Computed values

Formula & Symmetry & Case & Functional & Result \\
\hline
orthorhombic BiCuO$_{4}$ & Cmmm, no. 65 & +1% biaxial strain in the (001) plane & DFT-HSE06 & wavenumber of the lowest-lying optical phonon at the Brillouin zone centre (negative if imaginary) -451.2 1/cm \\
Zn2HgBeMg2Te6 & C2, monoclinic & - & DFT-PBEsol & reciprocal of the direction-averaged inverse hole effective mass 0.263 mₑ; Hill shear modulus 18.18 GPa; Young's modulus (Voigt–Reuss–Hill average) 48.03 GPa; highest Γ-point phonon frequency of the simulation cell 438.2 1/cm; MgHgZnTe$_{3}$–MgBeZnTe$_{3}$ mixing energy (Imm2 endmembers as reference) -7.389 meV per atom; Poisson's ratio (Voigt–Reuss–Hill average) 0.321 \\